First-principles data

| Crystal | Symmetry | Functional | Remark | Result |
|---|---|---|---|---|
| ordered ZnSe0.5Te0.5 | R-3m | PET-OMAD-S (machine-learned potential) | - | elastic constant C44 35.73 GPa; Poisson's ratio (Hill average) 0.330; longitudinal speed of sound in a polycrystal 3.868 km/s; transverse speed of sound in a polycrystal 1.947 km/s; elastic Debye temperature 237.8 K |
| ordered SrBr0.75Cl1.25 | Pm | PBEsol | without LO-TO splitting | highest zone-center phonon frequency 202 cm⁻¹ |